r²SCAN molecular dynamics run on initially bare Mo(100), then modified (added F: 20.2 per nm²), recoil ejection of F from the surface, kick along the outward normal to the F atom, which has 1 F-Mo bond to the surface and is outermost, 0.79 nm² cell at 0 K, one trajectory after a recoil of 6.081 eV finished: force pulling the F atom back toward the surface at 7.1 fs = 3.40 eV/Å, force pulling the F atom back toward the surface at 15.41 fs = 2.82 eV/Å, force pulling the F atom back toward the surface at 25.5 fs = 1.62 eV/Å, force pulling the F atom back toward the surface at 37.41 fs = 0.84 eV/Å, force pulling the F atom back toward the surface at 50.8 fs = 0.35 eV/Å